Within rev-vdW-DF2, Ti(N(CH3)2)Cp adsorbed on Si-terminated C49-TiSi2(021) (axes a < c < b) (remark: some starts fell apart, so it may be short-lived) is found to have a shortest bond from adsorbate Ti to surface Si of 2.60 Å, a shortest bond from adsorbate Ti to surface Ti of 2.94 Å, a shortest bond from adsorbate N to surface Si of 1.85 Å, a Ti-N bond length within the adsorbate of 2.27 Å, a C-N bond length within the adsorbate of 1.48 Å and a longest Ti-C bond length within the adsorbate of 2.44 Å.